Computed values

When AlY2Si2 (Immm, no. 71) is calculated with r2SCAN meta-GGA, the average DOS within approximately ±0.2 eV of the Fermi level is 0.453 states/eV per atom.

When ZrTiSi2 (P21/m) is calculated with DFT (PBEsol), the aggregate shear-wave velocity V_S is 4.416 km/s and the θ_D^el is 578.3 K.

When Sn4SSe2Te (R3m, no. 160) is calculated with r2SCAN meta-GGA, the volume per atom is 28 Å³/atom.

When AlCuCoHf (Pmm2, no. 25) is calculated with DFT (PBEsol), the average DOS within approximately ±0.2 eV of the Fermi level is 0.679 states/eV per atom, the mean Fermi velocity ⟨v_F⟩ is 3.597 10⁵ m/s, the Voigt–Reuss–Hill shear modulus is 30.66 GPa, the VRH-averaged elastic modulus E is 86.02 GPa, the polarization-averaged intraband plasma energy is 4.555 eV and the ρ × λ (directional average) is 10.43 10⁻¹⁶ Ω m².

When KCl2F (P4/mmm, no. 123) is calculated with PET-MAD-S 1.6+D3(BJ) (machine-learned potential), the volume per atom is 24 Å³/atom.

When TaAu (Pmmn) is calculated with HSE03, the average DOS within approximately ±0.2 eV of the Fermi level is 0.409 states/eV per atom and the mean Fermi velocity ⟨v_F⟩ is 5.018 10⁵ m/s.

When Cd2MgO3 (P3m1, no. 156) is calculated with DFT (PBEsol), the lowest optical-branch frequency at the BZ center (negative for an imaginary mode) is 38.08 1/cm, the average κ_L at 300 K is 12.69 W/(m K), the in-plane (⊥ c) lattice thermal conductivity at 300 K is 15.00 W/(m K), the c-axis κ_lat at 300 K is 8.081 W/(m K) and the orientation-averaged phonon thermal conductivity at 300 K for isotopically pure material is 13.21 W/(m K).

We ran DFT (PBEsol) on Zn2PtY3 (P-3m1, no. 164) (on the lattice of Sc3PtZn2) and found that its ρλ along the c-axis is 15.09 10⁻¹⁶ Ω m².